Within PBEsol, MgAg2HfSe4 (No. 82) (remark: without LO-TO splitting) is found to have a highest optical phonon frequency at Γ of 268 cm-1.